With DD-r2SCANH with spin-orbit coupling, we obtain for Cu$_{2}$S$_{2}$Sr (space group C2/m) a computed band gap of 1.95 eV.

With r²SCAN, we obtain for BNi$_{4}$P (space group P$\bar{6}$) a computed band gap of 0.00 eV.

With r²SCAN, we obtain for AsF$_{3}$Li$_{6}$ (space group P4/nmm) a computed band gap of 1.25 eV.

Calculations on Cs2Cd3Te4 (space group Ibam) with HSE06 yield a computed band gap of 2.49 eV. When it is measured, the band gap is 2.45 eV (direct).

Calculations on Fe$_{3}$IrSc$_{2}$ (space group R$\bar{3}$m) with r²SCAN yield a computed band gap of 0.00 eV.

Calculations on F$_{6}$FeGa (space group R$\bar{3}$) with HSE06 yield a computed band gap of 5.24 eV.

Calculations on C$_{2}$LuRu$_{2}$ (space group P$\bar{3}$m1) with r²SCAN yield a computed band gap of 0.00 eV.

Calculations on CsMg$_{2}$P$_{3}$Zn$_{2}$ (space group P$\bar{4}$m2) with r²SCAN yield a computed band gap of 1.50 eV.

Calculations on BeIMn (space group P$\bar{3}$m1) with r2SCAN+rVV10 yield a computed band gap of 0.00 eV.

With HSE06, we obtain for As$_{2}$BCs$_{3}$ (space group C2/c) a computed band gap of 2.19 eV. Experiment gives As2BCs3 (monoclinic) a band gap of 1.8 eV (single crystal).

With r²SCAN, we obtain for H$_{3}$Rh (space group Immm) (spin polarisation off) a computed band gap of 0.00 eV.

Calculations on Cs$_{2}$RbS$_{4}$Ta (space group Pnma) with HSE06 yield a computed band gap of 3.98 eV.